| Crystal | Symmetry | System | Functional | Result |
|---|---|---|---|---|
| TaNbN2 | Imm2 | (100) surface, 5.9 Å film | WC | density of states within about 0.2 eV of the Fermi level 0.556 states/eV per atom |
| Hf3 O2 Sn2 Zr1 | C2 | - | PBEsol | volume 18.5 Å³ per atom |